{"compound": "monoclinic Cs2RbTlPd2S4", "space_group": "Cm, No. 8", "method": "PBEsol", "remark": "doubtful", "orientationally averaged effective hole mass (harmonic average) [m_e]": 1.096}
{"compound": "triclinic RbAuSeSO8", "space_group": "P1, No. 1", "method": "mBEEF", "orientationally averaged effective hole mass (harmonic average) [m_e]": 2.953}
{"compound": "rhombohedral YCd2AsO6", "space_group": "R3, No. 146", "method": "PBEsol", "orientationally averaged effective hole mass (harmonic average) [m_e]": 2.679, "GH [GPa]": 71.38, "Hill-averaged Young's modulus [GPa]": 186.1, "second-order elastic constant C11 [GPa]": 298.9, "second-order elastic constant C12 [GPa]": 135.6}
{"compound": "Rb2ThPbSeS3", "space_group": "Pm", "method": "PBEsol", "remark": "doubtful", "orientationally averaged effective hole mass (harmonic average) [m_e]": 0.584}
{"compound": "rhombohedral cadmium tin oxide CdSnO3", "space_group": "R3c, No. 161", "method": "PBEsol", "orientationally averaged effective hole mass (harmonic average) [m_e]": 2.067, "GH [GPa]": 72.10, "Hill-averaged Young's modulus [GPa]": 188.6, "total-energy difference E − E_R-3 [meV per atom]": 20.89, "Voigt-Reuss-Hill Poisson ratio ν_VRH": 0.308}
{"compound": "orthorhombic HfSiGe2O8", "space_group": "Cmmm, No. 65", "method": "r2SCAN", "orientationally averaged effective hole mass (harmonic average) [m_e]": 1.764}
{"compound": "orthorhombic cesium silver iodide CsAg2I3", "space_group": "Immm, No. 71", "method": "MS1", "orientationally averaged effective hole mass (harmonic average) [m_e]": 0.685}
{"compound": "tetragonal Al2S2Te", "space_group": "I4_1md, No. 109", "method": "MS1", "orientationally averaged effective hole mass (harmonic average) [m_e]": 1.888}
{"compound": "tetragonal ordered Cs0.5K0.5MgSb0.75As0.25", "space_group": "I4mm, No. 107", "method": "r²SCAN+SOC", "orientationally averaged effective hole mass (harmonic average) [m_e]": 0.512, "ΔE_mix vs. P4mm CsKMg2Sb2 and P4mm CsKMg2As2 [meV per atom]": 10.80}
{"compound": "Cs2Na2TiTe4", "space_group": "C222", "method": "r2SCAN", "orientationally averaged effective hole mass (harmonic average) [m_e]": 0.969}
{"compound": "trigonal GaBNP", "space_group": "P3m1, No. 156", "system": "ε_biax = -3.6% in the (0001) plane", "method": "PBEsol", "orientationally averaged effective hole mass (harmonic average) [m_e]": 0.397, "energy relative to the unstrained structure [meV per atom]": 43.76, "mean in-plane stress σ∥ (positive = tensile) [GPa]": -17.65}
{"compound": "monoclinic lithium tantalum oxide LiTa3O8", "space_group": "Cm, No. 8", "method": "optB86b-vdW", "remark": "doubtful", "orientationally averaged effective hole mass (harmonic average) [m_e]": 3.916}